Calculated properties

rev-vdW-DF2 predicts that (MeCp)PtMe3 on the bare (110) face of W (molecular adsorbate, areal density 0.88 nm⁻²) (remark: partly dissociated, with a bond stretched by over 18%; at best metastable, as a reacted form is lower in r2SCAN+rVV10) has a length of the shortest adsorbate-to-surface Pt-W bond of 2.61 Å.